Computed values

According to LC-ωPBE, Li2BaI4 [C2/m] has a Debye temperature from elastic wave velocities of 93.58 K.